Simulation summary

formula & case & theory & remark & result \\
\hline
clean (110) surface of molybdenum & W atom (in C5O5W; bonded to 5 C, and to 2 Mo of the surface) of the adsorbed product of the step W(CO)6 → W(CO)5* + CO*, θ = 0.89 nm⁻² & r2SCAN+rVV10 & the product may have lower forms & smallest bond length d(W–C) 2.03 Å; largest bond length d(W–C) 2.20 Å; d_min(W_ads–Mo_surf) 2.63 Å; maximum W–Mo bond distance to the substrate 2.74 Å; height above the topmost non-hydrogen atom of the adsorbate-free surface 2.1 Å \\
clean (111) surface of iridium & W atom (in C4O4W; bonded to 4 C, and to 3 Ir of the surface) of reacted W(CO)6 (split into C4O4W (on Ir) and 2 × CO (on Ir)), θ = 0.98 nm⁻² & r2SCAN+rVV10 & other products may be lower & smallest bond length d(W–C) 1.98 Å; largest bond length d(W–C) 2.21 Å; d_min(W_ads–Ir_surf) 2.66 Å; maximum W–Ir bond distance to the substrate 2.70 Å; height above the topmost non-hydrogen atom of the adsorbate-free surface 2.2 Å \\